Calculated properties

| compound | symmetry | method | total magnetic moment per atom [μB per atom] |
|---|---|---|---|
| SbB2O4F | Pmn21, no. 31 | r2SCANh | 0.00 |
| SrMn2Sb2 | I4/mmm | r2SCAN+rVV10 | 0.00 |